Computed values

lanthanum yttrium oxide (LaYO<sub>3</sub>) [C2/m, No. 12], (001) facet, film thickness 17.2 Å / DFT (r2SCAN) / calculated minimum direct band gap: 4.074 eV
Sb4AsTe4Br, sheet / DFT (PBEsol) (remark: doubtful) / ionization potential (IP): 5.26 eV